DFT results

When Ru(PF₃)₅ adsorbed on PF₃-precovered Ru(0001) with 1.9 PF₃ per nm² (cell cross-section 1.59 nm^2) is calculated with rev-vdW-DF2, the length of the longest Ru-P bond within the adsorbed species is 2.26 angstrom and the length of the longest F-P bond within the adsorbed species is 1.59 angstrom.